We ran r²SCAN on V2NiSi2 [Immm] and found that its formation energy per atom is -0.53 eV per atom. When ZrTi2GeO8 [I-4] is calculated with r²SCAN (remark: doubtful: two programs disagree under PBEsol), the formation energy per atom is -2.98 eV per atom. We ran HSE on Ca2Mg2PAsI2 [P2/m] (remark: doubtful: the cell and its end members may not have kept one structure) and found that its alloy formation enthalpy from the P2/m parent compounds Ca4PAsI2 and Mg4PAsI2 is -2.013 meV per atom. We ran DFT-LDA on CdZn2S3 [Imm2] and found that its V/N is 20.1 A^3/atom.